DFT results

Rb2MgCdF6 in #225
functional: r2SCAN+SOC
electron band mass: 0.54 m₀